With r²SCAN+rVV10, we obtain for adsorbed SF6 on Si(111):CH3 with every surface Si site bearing one CH3 (coverage 0.87 per nm², intact) a shortest nonbonded distance from adsorbate F to surface H of 2.70 Å and a largest change in S-F bond length on adsorption of 0.002 Å.
With r²SCAN+rVV10, we obtain for CF4 adsorbate on β-phase Si3N4(0001) with 6.0 F and 6.0 NH per nm² (coverage 0.67 per nm², intact) a shortest nonbonded distance from adsorbate F to surface H of 2.31 Å and a largest change in C-F bond length on adsorption of 0.012 Å.
With r²SCAN+rVV10, we obtain for α-cristobalite SiO2(101) (4.9 single silanols per nm²) with adsorbed WF6 (coverage 0.61 per nm², intact) a shortest nonbonded distance from adsorbate F to surface H of 2.35 Å and a largest change in W-F bond length on adsorption of 0.010 Å.
Calculations on SF6 on hydroxylated rutile SnO2 (110) with 4.7 on-top OH and 4.7 bridging OH groups per nm² (coverage 0.78 per nm², intact) with r²SCAN+rVV10 yield a shortest nonbonded distance from adsorbate F to surface H of 2.48 Å and a largest change in S-F bond length on adsorption of 0.002 Å.
Calculations on hexafluorobutadiene adsorbed on 4H-SiC(0001), with one OH on each top Si atom (coverage 1.02 per nm², intact) with r²SCAN+rVV10 (remark: an idealized termination) yield a shortest nonbonded distance from adsorbate F to surface H of 2.31 Å.
Calculations on CF4 adsorbed on TiN(111), with a full layer of NH in the places of the next N (coverage 1.08 per nm², intact) with r²SCAN+rVV10 (remark: an idealized termination) yield a shortest nonbonded distance from adsorbate F to surface H of 2.59 Å and a largest change in C-F bond length on adsorption of 0.000 Å.